Calculated properties

PBEsol on HSE06 geometries gives Sc on Zr's site next to interstitial H in monoclinic ZrO2 (P21/c) (charge -1, spin 1/2, about C1 symmetry, nucleus: Zr with 7 O at 2.09 to 2.26 Å, 3.35 Å from the atom with the most spin) (remark: not checked against measurements; this charge is never the stable one) an e²qQ/h (⁹¹Zr) of -19.2 MHz.